Computed values

* KBO2 (I-42d): DFT-PBEsol calculated bandgap energy 6.43 eV
* CoAl4 (I4/mmm), +2.25% shear strain between [110] and [001]: DFT-r2SCAN electron-phonon coupling parameter 0.315, electronic MFP λe (T = 300 K) 13.44 nm